LiAlSiS4 [I-4] by r2SCAN+rVV10 → G-modulus 20 GPa, modulus of elasticity in tension 51 GPa
Ta2VWSe6 [P6322] by r²SCAN → G-modulus 58 GPa, modulus of elasticity in tension 140 GPa
WRu [P4/mmm] by r²SCAN → G-modulus 129 GPa, modulus of elasticity in tension 341 GPa
MgBeGeSiN4 [Pc] by r²SCAN → G-modulus 125 GPa, modulus of elasticity in tension 308 GPa
Ag3Sn3Ge2P6 [I-43m] by r2SCAN+rVV10 → G-modulus 31 GPa, modulus of elasticity in tension 80 GPa
CoMoN2 (cobalt molybdenum nitride) [P6_3/mmc] by r²SCAN → G-modulus 134 GPa, modulus of elasticity in tension 346 GPa
Li-Sc-Bi compound LiScBi [F-43m] by r²SCAN → G-modulus 28 GPa, modulus of elasticity in tension 71 GPa
Ba3Bi2O (barium bismuth oxide) [Cmcm] by r2SCAN+rVV10 → G-modulus 19 GPa, modulus of elasticity in tension 47 GPa
CaMgScN2 (calcium magnesium scandium nitride) [P3m1] by r²SCAN → G-modulus 36 GPa, modulus of elasticity in tension 92 GPa
Mn3H2F8 [C2/m] by r2SCAN+U → G-modulus 17 GPa, modulus of elasticity in tension 46 GPa
Na2Mo2O7 [Cmce] by r²SCAN → G-modulus 27 GPa, modulus of elasticity in tension 68 GPa
Pd-In compound PdIn [Pm-3m] by GGA-PBEsol → G-modulus 35 GPa, modulus of elasticity in tension 96 GPa
CsGd2AgS4 (cesium gadolinium silver sulfide) [Cmcm] by r2SCAN+rVV10 → G-modulus 29 GPa, modulus of elasticity in tension 73 GPa
La3ThSi8 [P-4m2] by r²SCAN → G-modulus 37 GPa, modulus of elasticity in tension 98 GPa
Y5In2O2 [Imma] by r²SCAN → G-modulus 35 GPa, modulus of elasticity in tension 91 GPa
Sc2NiAl [P4/mmm] by r²SCAN → G-modulus 46 GPa, modulus of elasticity in tension 118 GPa
K2Rh2Zn4As5 (potassium rhodium zinc arsenide) [I4/mmm] by r²SCAN → G-modulus 24 GPa, modulus of elasticity in tension 61 GPa
Li2TiO2 [R3m] by r²SCAN → G-modulus 99 GPa, modulus of elasticity in tension 232 GPa
NiSi3P4 [Pmn2_1] by r²SCAN → G-modulus 71 GPa, modulus of elasticity in tension 177 GPa
KSbS2 [C2/c] by r2SCAN+rVV10 → G-modulus 9 GPa, modulus of elasticity in tension 24 GPa
NdHf3S6 [I41/amd] by r2SCAN+rVV10 → G-modulus 47 GPa, modulus of elasticity in tension 116 GPa
ZnAl2SiN4 [Pmc21] by r²SCAN → G-modulus 130 GPa, modulus of elasticity in tension 325 GPa
KVCl6 [I-4] by r2SCAN+rVV10 → G-modulus 4 GPa, modulus of elasticity in tension 11 GPa
Bi2SbAsO8 [P-1] by r2SCAN+rVV10 → G-modulus 77 GPa, modulus of elasticity in tension 193 GPa
zinc-blende BeSe [F-43m] by r²SCAN → G-modulus 57 GPa, modulus of elasticity in tension 138 GPa
MnIrP8 (manganese iridium phosphide) [P-1] by GGA-PBEsol → G-modulus 112 GPa, modulus of elasticity in tension 273 GPa
TiWSi4 [P4/mmm] by GGA-PBEsol → G-modulus 143 GPa, modulus of elasticity in tension 342 GPa
Ba2LaLuGa2O8 [P2_1] by r²SCAN → G-modulus 52 GPa, modulus of elasticity in tension 132 GPa
Be3V2O8 (beryllium vanadium oxide) [C2] by r²SCAN → G-modulus 67 GPa, modulus of elasticity in tension 169 GPa
Cu2SiC2O2F6 [P-3] by r2SCAN+U+rVV10 → G-modulus 3 GPa, modulus of elasticity in tension 9 GPa
Lu3HfN4 (lutetium hafnium nitride) [Cmmm] by r²SCAN → G-modulus 169 GPa, modulus of elasticity in tension 401 GPa
ZrFePo [F-43m] by r²SCAN → G-modulus 64 GPa, modulus of elasticity in tension 165 GPa